A (100) slab of RhBi2 (space group Pa-3, #205) (slab: large) was studied in BEEF-vdW, on RPBE's structures, where its adsorption energy of OH by BEEF-vdW equals 0.46 eV, its adsorption energy of OOH by BEEF-vdW equals 3.49 eV and its adsorption energy of OH less that of OOH by BEEF-vdW equals -3.03 eV.
Within BEEF-vdW, on RPBE's structures, a (001) slab of Nb7Pd14PtAu5 (space group Cm, #8) (slab: large) is found to have an adsorption energy of OH by BEEF-vdW of 0.89 eV.
Within BEEF-vdW, on RPBE's structures, a (0001) slab of Pt14Te25 (space group P3, #143) (slab: large) (remark: relaxed again to a c axis 9% longer than its try's) is found to have an adsorption energy of OH by BEEF-vdW of 0.55 eV, an adsorption energy of OOH by BEEF-vdW of 3.52 eV and an adsorption energy of OH less that of OOH by BEEF-vdW of -2.97 eV.
Within BEEF-vdW, on RPBE's structures, a (100) slab of Cd6InO8 (space group Fm-3m, #225) (slab: large) is found to have an adsorption energy of OH by BEEF-vdW of 0.69 eV, an adsorption energy of OOH by BEEF-vdW of 3.93 eV and an adsorption energy of OH less that of OOH by BEEF-vdW of -3.24 eV.
Within BEEF-vdW, on RPBE's structures, the (010) surface of KPt2AgAu2 (space group Cmmm) (slab: large) (remark: relaxed again to a volume 10% larger than its try's) is found to have an adsorption energy of OH by BEEF-vdW of -0.79 eV.
Within BEEF-vdW, on RPBE's structures, the (100) surface of Ge3Ru2O10 (space group Cmmm) (slab: large) is found to have an adsorption energy of OH by BEEF-vdW of 0.69 eV.
Within BEEF-vdW, on RPBE's structures, the (100) surface of Rh2Bi (space group Pnma) (slab: large) is found to have an adsorption energy of OH by BEEF-vdW of 0.21 eV, an adsorption energy of OOH by BEEF-vdW of 3.12 eV and an adsorption energy of OH less that of OOH by BEEF-vdW of -2.91 eV.
A (130) slab of Ti6SiN4 (space group Cmcm, #63) was studied in BEEF-vdW, on RPBE's structures, where its adsorption energy of OH by BEEF-vdW equals -2.02 eV, its adsorption energy of Cl by BEEF-vdW equals -2.54 eV and its adsorption energy of Cl less that of OH by BEEF-vdW equals -0.52 eV.